binary-encounter-Bethe (BEB) theory on G0W0 levels//ωB97X-D3(BJ) gives gaseous Co(O2CH)2 (name: bis(formato)cobalt) (remark: not checked against measurements) a k_iz (Maxwellian, T_e = 2 eV) of 1.3e-16 m³/s, a k_iz (Maxwellian, T_e = 3 eV) of 1.4e-15 m³/s, a k_iz (Maxwellian, T_e = 5 eV) of 1.1e-14 m³/s and a k_iz (Maxwellian, T_e = 10 eV) of 6.9e-14 m³/s.

r2SCAN ΔSCF on r2SCAN+rVV10 geometries gives a surface Hf atom (bonded to 6 O, and to F of the adsorbate; 3.7 Å below the adsorbate-free surface's top heavy atom) beside intact adsorbed WF6 on amorphous HfO2 with 6.7 F per nm² (coverage 0.84 per nm²) (remark: its lab check passed, but had no case like this; one small patch, and a learned potential made the glass; the surface is metastable, as it has a lower form; its calibration, in a metal, may not carry over; a bond of the surface opens; less sure for a transition metal in a compound) an E_B(Hf 4f7/2) (adsorbate-free surface E_vac = 0, calibrated to one experimental line) of 22.25 eV.

DD-PBE0 gives Cl on O's site in amorphous InGaZnO4 (cooled at 270 K/ps) (at an O site originally bonded to Ga at 1.90 Å, Ga at 2.04 Å, In at 2.12 Å, In at 2.30 Å) (remark: a learned potential made the glass; not checked against measurements; one site in one model; includes a lasting rearrangement of the glass) a Fermi level, counted upwards from the conduction band minimum, at which the ion takes two electrons and parts into a neutral O vacancy and a distant ion (charge +1) of -0.06 eV.

PBEsol gives Cr at the Σ11 (113)[1-10] symmetric tilt grain boundary of fcc Cu (solute coverage of one atom per 0.85 nm²) (remark: the same calculation in r2SCAN missed its lab check) an energy change on moving the solute from a substitutional site in bulk Cu to the most stable segregation site of -0.07 eV.

PBEsol on HSE06 geometries predicts that Mg on In's site next to Sn on In's site in bixbyite In2O3 (Ia-3) (charge +1, spin 1/2, on the In site with 6 O at a mean 2.18 Å and the In site with 6 O at a mean 2.19 Å, about C1 symmetry, nucleus: In with 6 O at 2.11 to 2.29 Å, 2.29 Å from the atom with the most spin) (remark: the isotropic part lacks core polarization) has a ¹¹⁵In isotropic hyperfine constant of -61.0 MHz and a ¹¹⁵In anisotropic HF coupling A_aniso (A∥ = A_iso + 2A_aniso) of -1.96 MHz.

rev-vdW-DF2 gives H adatom on Ru(0001) at an hfac precoverage of 1.3×10¹⁴ cm⁻² (1.59 nm² cell, hfac: hexafluoroacetylacetonate) (remark: this method missed its lab check on clean surfaces) a formation energy relative to H2(g) of -0.61 eV.

HSE06 gives a vacant La site neighboring a F dopant on an O site in rhombohedral LaAlO3 (ground-state configuration in each charge state) (remark: rough, as the host's stress is far from linear; the supercell may bias an open shell's anisotropy; not checked against measurements) a change in formation energy per unit tensile biaxial strain in the (001) plane for charge state -1 with the Fermi level at the valence band maximum of 33 meV/%, a minimum ∂E_form/∂ε over orientations, uniaxial tension along [100] with lateral relaxation, charge state -1, Fermi level at E_v of -25 meV/% and a maximum strain derivative of the defect formation energy over orientations, uniaxial tension along [100], charge state -1, Fermi level at the VBM of 48 meV/%.

DD-PBE0 on HSE06 geometries predicts that a Nb dopant on a Zr site neighboring a La dopant on a Zr site in monoclinic ZrO2 (charge +1, spin 1/2, about C1 symmetry, nucleus: O with 2 Zr at 2.06 to 2.11 Å, 1 O at 2.10 Å and 1 La at 2.36 Å, 2.1 Å from the atom with the most spin) (remark: a lower, rearranged state exists) has a Fermi contact hyperfine coupling a_iso of ¹⁷O of -54.6 MHz, a uniaxial hyperfine constant b of the oxygen-17 nucleus (A∥ = a + 2b) of -76.4 MHz, an electric quadrupole interaction constant eQV_zz/h of O-17 of -7.54 MHz and an integrated spin magnetization in the atom's Voronoi volume of 0.463 electrons.

r2SCAN predicts that substitutional Y in C (Fd-3m, no. 227) (spin magnetic moments of 0 and 1 μB in charge states +1 and 0, respectively) (remark: the spin is unsure; may be a broken-symmetry spin state) has a generalized coordinate change ΔQ, charge states +1/0 of 0.42 amu^½ Å and a largest atomic displacement between the +1 and 0 charge states of 0.04 Å.

r2SCAN+rVV10 gives an orthorhombic (Pca2_1) Hf0.5Zr0.5O2(001) ferroelectric capacitor with O-terminated RuO2(100) electrodes at zero bias (8 cation planes thick, ordered alloy, rutile RuO2 strained to fit the film, abrupt single-domain model, polarization counted from cubic fluorite, with 1 O removed for each outermost cation at its top interface, polarized toward the top interface, planes counted from the interface that the polarization points away from) (remark: not checked against measurements; an electrode reconstructed) an average Bader charge of the cations in cation plane 7 of 2.66 e and an average Bader charge of the cations in cation plane 8 of 2.57 e.

LAK on r2SCAN geometries predicts that an O atom (bonded to 2 Ga and 1 Zn at 1.84 to 1.95 Å) (the lower in coupling of 2 such) in amorphous In-Ga-Zn oxide (In:Ga:Zn = 1:3:6) (defect-free, quenched sample 8) (remark: such values missed their lab check; a learned potential made the glass) has an electric quadrupole coupling constant C_Q of the O-17 nucleus of 3.75 MHz.

harmonic transition-state theory on r2SCAN+rVV10//rev-vdW-DF2 predicts that the reaction Ir(EtCp)(CO)2* → Ir(EtCp)(CO)* + CO* on Ir(111) precovered with 5.6 CO per nm² (slab cell with a surface area of 1.61 nm²) (remark: the same calculation in rev-vdW-DF2 missed its lab check on clean surfaces' barriers; may be too fast, as any rise to the separated fragments isn't counted) has a log10(k_f/s⁻¹) at 200 °C of 13.0, a log10(k_f/s⁻¹) at 300 °C of 12.9 and a log10(k_f/s⁻¹) at 400 °C of 12.9.